Calculated properties

1. gas-phase dissociative electron attachment e⁻ + SiMe2(iPr) → SiMe2⁻ + iPr: B2GP-PLYP-D3(BJ)//ωB97X-D3(BJ) (remark: not checked against measurements) reaction threshold energy from thermochemistry at 0 K 1.96 eV
2. Hf_Si in CsCl-type RuSi(110) (Ru/Si termination, site depth 4.2 Å): r2SCAN+rVV10 on rescaled rev-vdW-DF2 geometries (remark: the same calculation in rev-vdW-DF2 missed its lab check on pure metals) substitutional formation energy E_form (Hf supplied by solid hafnium, Si removed to solid silicon) -0.45 eV
3. gas-phase reaction Hf(NMe2) → Hf + NMe2: a collision-limit estimate on r2SCAN-D4//PBE0-D3(BJ) (remark: not checked against measurements; spin-orbit coupling is treated only roughly) log10 of an upper bound on the high-pressure rate constant in s⁻¹ at 200 °C -20.2, log10 of an upper bound on the high-pressure rate constant in s⁻¹ at 300 °C -13.8, log10 of an upper bound on the high-pressure rate constant in s⁻¹ at 400 °C -9.3
4. TiO2 (α-PbO2 prototype, 8 f.u.) with 2 Sc-for-Ti and 1 Mo-for-Ti substitutions, lowest-energy configuration found, zero stress: LDA (remark: the same calculation in r2SCAN+rVV10 missed its lab check; these methods wrongly put other TiO2 phases below rutile; the α-PbO2-type cell's phonons weren't tested) energy relative to rutile -64.4 meV per formula unit
5. single F-for-O substitution in amorphous-phase InGaZnO4, O site originally coordinated by Ga (1.82 Å), Zn (2.01 Å) and In (2.11 Å): HSE06 (relaxed in HSE06) (remark: a learned potential made the glass; not checked against measurements; one site in one model; the ion has left its site, so it's more like an interstitial near a neutral vacancy) (-1/+1) CTL below the CBM -0.31 eV
6. perovskite BaTiO3 with 1 Ti replaced by Si in a supercell of 8 formula units, zero-stress R3m structure, apc ≤ bpc ≤ cpc, single domain, fixed strain, T = 0 K: LDA (remark: the same calculation in r2SCAN+rVV10 missed its lab check; functionals give different space groups; seems to include a switch that may be irreversible; the cell is polar, so this may be a frozen ferroelectric's response) c-axis relative permittivity between −1 and +1 MV/cm 232, polarization change ΔP from 0 to 1 MV/cm along the stiffer of the ±c directions 6.70 μC cm⁻², dielectric energy density at 1 MV/cm along the stiffer of the ±c directions 2.96 J/cm³, field-induced polarization at 1 MV/cm along c (softer field polarity) 34.21 μC cm⁻², c-axis energy storage density (ESD) at 1 MV/cm for the softer polarity 3.77 J/cm³
7. methylated a-SiO2 slab modeling SiOCH, bearing 2.8 Si-CH3 groups and 1.4 OH groups per nm², reaction Ru(dmbd)(CO)3 → Ru(dmbd)(CO)2* + CO (Ru(dmbd)(CO)3 = tricarbonyl(2,3-dimethylbutadiene)ruthenium), 10 Pa gas pressure, 1.45 nm² cell: transition-state theory on optB88-vdW//r2SCAN+rVV10 (remark: r2SCAN+rVV10 missed its lab check on sticking probabilities; one patch of a glass that a learned potential made; the slab may have a lower form) log10 of the site-normalised net rate (s⁻¹) at 150 °C, parallel reactions not considered -10.4, log10 of the site-normalised net rate (s⁻¹) at 250 °C, parallel reactions not considered -8.7, log10 of the site-normalised net rate (s⁻¹) at 350 °C, parallel reactions not considered -7.6, log10 of the site-normalised net rate (s⁻¹) at 450 °C, parallel reactions not considered -6.7
8. homogeneous gas reaction in which Co(CH2CHCH2)(CO)3 and Zn(C2H5)2 swap ligands to yield Co(C2H5)(CO)3 and Zn(CH2CHCH2)(C2H5): transition-state theory with Eckart tunneling on PW6B95-D3(BJ)//ωB97X-D3(BJ) (remark: not checked against measurements) log₁₀ of the rate coefficient in cm³ molecule⁻¹ s⁻¹ at 100 °C in the high-pressure limit -23.5, log₁₀ of the rate coefficient in cm³ molecule⁻¹ s⁻¹ at 200 °C in the high-pressure limit -21.9, log₁₀ of the rate coefficient in cm³ molecule⁻¹ s⁻¹ at 300 °C in the high-pressure limit -20.9, log₁₀ of the rate coefficient in cm³ molecule⁻¹ s⁻¹ at 400 °C in the high-pressure limit -20.2
9. epitaxial Zn film lattice-matched in plane to the bare TiN(100) substrate, 3 atomic layers: r2SCAN+rVV10 electronic work function (EWF) 4.38 eV, d_min(first layer–N_sub) 2.09 Å, atoms-in-molecules (AIM) charge per atom of the first layer 0.09 e, layer-resolved Hirshfeld spin moment per atom of the top layer, absolute value 0.00 μ_B
10. beta-Si3N4 (space group P63/m), Al-on-Si substitution neighboring a C-on-Si substitution (AlSi–CSi), charge 0, spin 1/2, about C1 symmetry, nucleus: Si with 4 N at 1.71 to 1.75 Å, 3.32 Å from the atom with the most spin: PBEsol on HSE06 geometries (remark: the isotropic part lacks core polarization) isotropic part of the ²⁹Si hyperfine tensor 6.64 MHz, ²⁹Si anisotropic hyperfine parameter b (with A∥ = a + 2b) -0.61 MHz
11. elementary step cyclo[CH2CH2CHCHCH]* → CpH* + H* over Ru(0001): harmonic transition-state theory on optB88-vdW//rev-vdW-DF2 (remark: the same calculation in rev-vdW-DF2 missed its lab check on barriers) log10(kf/s⁻¹) at 200 °C 10.1, log10(kf/s⁻¹) at 300 °C 10.7, log10(kf/s⁻¹) at 400 °C 11.1, log10 of the backward rate constant in site⁻¹ s⁻¹ at 300 °C and unit coverages 6.0
12. amorphous In-Ga-Zn-O (In:Ga:Zn = 1:3:2), In atom (bonded to 5 O at 2.04 to 2.27 Å), sample 4, generated by quenching, no defect introduced: HSE06 on r2SCAN geometries (remark: such values missed their lab check, which had only other elements; a learned potential made the glass) nuclear quadrupole interaction constant C_Q(¹¹⁵In) -161 MHz